(1 1 0) Sc₂PtLi surface [Fm3̄m, no. 225], 4.7 Å thick film
functional: DFT-PBE
mean distance to the nearest neighbour: 2.703 Å
distance between the film's outermost nuclei: 2.686 Å
shortest distance between two atoms: 2.625 Å

(1 0 0) Rh2O3(II)-type In₂O₃ surface, 4.0 Å thick film
functional: DFT-PBEsol
mean distance to the nearest neighbour: 2.104 Å
distance between the film's outermost nuclei: 2.513 Å
shortest distance between two atoms: 2.098 Å

(101̄0) Ga₃PAs₂ surface [P6₃mc, no. 186], 10.2 Å thick film
functional: DFT-PBEsol
mean distance to the nearest neighbour: 2.378 Å
distance between the film's outermost nuclei: 8.609 Å
shortest distance between two atoms: 2.252 Å

(112̄0) RbLaO₂ surface [R3̄m, no. 166], 5.6 Å thick film
functional: DFT-PBE
mean distance to the nearest neighbour: 2.480 Å
distance between the film's outermost nuclei: 3.992 Å
shortest distance between two atoms: 2.259 Å

Li2CaSiO4 [I-42m], (100) surface, 10.0 Å film
functional: DFT-PBEsol
mean distance to the nearest neighbour: 1.791 Å
distance between the film's outermost nuclei: 9.335 Å
shortest distance between two atoms: 1.620 Å

(1 0 0) Mn₂RuPtP₂ surface [Pmn2₁, no. 31], 7.3 Å thick film
functional: DFT-PBEsol
mean distance to the nearest neighbour: 2.312 Å
distance between the film's outermost nuclei: 6.140 Å
shortest distance between two atoms: 2.267 Å

1H-CaAlSi [P-6m2], (11-20) surface, 6.3 Å film
functional: DFT-PBEsol
mean distance to the nearest neighbour: 2.658 Å
distance between the film's outermost nuclei: 4.356 Å
shortest distance between two atoms: 2.416 Å

(0 0 1) B1 ScS surface, 12.9 Å thick film
functional: DFT-PBEsol
mean distance to the nearest neighbour: 2.521 Å
distance between the film's outermost nuclei: 10.64 Å
shortest distance between two atoms: 2.442 Å

(0 0 1) Na₃AsS₄ surface [P4̄2₁c, no. 114], 7.2 Å thick film
functional: DFT-PBE
mean distance to the nearest neighbour: 2.441 Å
distance between the film's outermost nuclei: 6.596 Å
shortest distance between two atoms: 2.186 Å

(112̄0) ordered Sn₁.₅Ge₀.₅C surface [P3m1, no. 156], 3.7 Å thick film
functional: DFT-PBEsol
mean distance to the nearest neighbour: 2.168 Å
distance between the film's outermost nuclei: 3.350 Å
shortest distance between two atoms: 2.062 Å

Ba2Ag2PBi [P-6m2], (11-20) surface, 7.1 Å film
functional: DFT-PBEsol
mean distance to the nearest neighbour: 2.820 Å
distance between the film's outermost nuclei: 5.407 Å
shortest distance between two atoms: 2.480 Å

MgCd3Te4 [R3m], (11-20) surface, 11.5 Å film
functional: DFT-PBEsol
mean distance to the nearest neighbour: 2.766 Å
distance between the film's outermost nuclei: 9.607 Å
shortest distance between two atoms: 2.731 Å

(112̄0) Ni₂AuInBi surface [P3m1, no. 156], 6.5 Å thick film
functional: DFT-PBEsol
mean distance to the nearest neighbour: 2.585 Å
distance between the film's outermost nuclei: 4.833 Å
shortest distance between two atoms: 2.550 Å

(0 0 1) α-PbO2-type GeO₂ surface, 7.3 Å thick film
functional: DFT-PBE
mean distance to the nearest neighbour: 1.799 Å
distance between the film's outermost nuclei: 6.828 Å
shortest distance between two atoms: 1.763 Å

(101̄0) CrMoN₂ surface [P6₃/mmc, no. 194], 9.6 Å thick film
functional: DFT-PBE
remark: doubtful
mean distance to the nearest neighbour: 2.037 Å
distance between the film's outermost nuclei: 8.624 Å
shortest distance between two atoms: 1.950 Å

(0 0 1) TiO₂ surface [Pnma, no. 62], 4.5 Å thick film
functional: DFT-PBEsol
mean distance to the nearest neighbour: 1.849 Å
distance between the film's outermost nuclei: 3.219 Å
shortest distance between two atoms: 1.801 Å

Ti [Fm-3m], (001) surface, 14.2 Å film
functional: DFT-PBEsol
mean distance to the nearest neighbour: 2.796 Å
distance between the film's outermost nuclei: 11.96 Å
shortest distance between two atoms: 2.748 Å

PbSi2Ge3 [Imm2], (010) surface, 12.2 Å film
functional: DFT-PBEsol
mean distance to the nearest neighbour: 2.465 Å
distance between the film's outermost nuclei: 11.51 Å
shortest distance between two atoms: 2.382 Å

(1 0 0) C54 TiGe₂ surface [Fddd, no. 70], 5.0 Å thick film
functional: DFT-PBEsol
mean distance to the nearest neighbour: 2.513 Å
distance between the film's outermost nuclei: 3.452 Å
shortest distance between two atoms: 2.465 Å

(1 0 0) ThAgPO surface [P4/nmm, no. 129], 7.9 Å thick film
functional: DFT-r2SCAN
mean distance to the nearest neighbour: 2.412 Å
distance between the film's outermost nuclei: 6.005 Å
shortest distance between two atoms: 2.176 Å

PdSi, (100) slab, t ≈ 11 Å, outermost Si atoms replaced with Ge
functional: DFT-PBE
mean distance to the nearest neighbour: 2.467 Å
height between the outermost atoms: 10.64 Å
distance from a replaced site to the nearest atom of the rest of the film: 2.571 Å

(0 1 0) ordered Sb₂Se₁.₅Te₁.₅ surface [C2/m, no. 12], 8.3 Å thick film
functional: DFT-PBEsol
mean distance to the nearest neighbour: 2.682 Å
distance between the film's outermost nuclei: 8.077 Å
shortest distance between two atoms: 2.566 Å

(1 0 0) marcasite-type RuAs₂ surface [Pnnm, no. 58], 11.0 Å thick film
functional: DFT-PBE
mean distance to the nearest neighbour: 2.420 Å
distance between the film's outermost nuclei: 10.11 Å
shortest distance between two atoms: 2.372 Å

(1 0 0) TiVO₄ surface [P4̄2₁m, no. 113], 9.1 Å thick film
functional: DFT-PBEsol
mean distance to the nearest neighbour: 1.821 Å
distance between the film's outermost nuclei: 8.774 Å
shortest distance between two atoms: 1.737 Å

monoclinic ZrO2 [P21/c], (010) surface, 5.2 Å film
functional: DFT-PBEsol
mean distance to the nearest neighbour: 1.977 Å
distance between the film's outermost nuclei: 4.150 Å
shortest distance between two atoms: 1.928 Å

(112̄0) InGaAlSb₃ surface [P3m1, no. 156], 4.4 Å thick film
functional: DFT-PBEsol
mean distance to the nearest neighbour: 2.652 Å
distance between the film's outermost nuclei: 3.085 Å
shortest distance between two atoms: 2.607 Å

CoTe2 [Pa-3], (110) surface, 4.4 Å film
functional: DFT-PBE
mean distance to the nearest neighbour: 2.466 Å
distance between the film's outermost nuclei: 3.722 Å
shortest distance between two atoms: 2.445 Å

(1 0 0) InAl₂PAs₂ surface [Imm2, no. 44], 6.1 Å thick film
functional: DFT-PBE
mean distance to the nearest neighbour: 2.463 Å
distance between the film's outermost nuclei: 4.774 Å
shortest distance between two atoms: 2.372 Å

(1 1 1) vacancy-ordered double perovskite Cs₂SnI₆ surface, 6.7 Å thick film
functional: DFT-r2SCAN
mean distance to the nearest neighbour: 3.130 Å
distance between the film's outermost nuclei: 3.344 Å
shortest distance between two atoms: 2.890 Å

(0001) hcp Cs surface, 8.8 Å thick film
functional: DFT-PBE
mean distance to the nearest neighbour: 5.463 Å
distance between the film's outermost nuclei: 4.424 Å
shortest distance between two atoms: 5.463 Å

(0 0 1) Ta₂NbSi₆ surface [C222, no. 21], 13.2 Å thick film
functional: DFT-PBE
mean distance to the nearest neighbour: 2.593 Å
distance between the film's outermost nuclei: 11.19 Å
shortest distance between two atoms: 2.544 Å

(112̄0) ordered In₀.₄Ga₀.₆As surface [R3m, no. 160], 8.3 Å thick film
functional: DFT-PBEsol
mean distance to the nearest neighbour: 2.475 Å
distance between the film's outermost nuclei: 7.088 Å
shortest distance between two atoms: 2.426 Å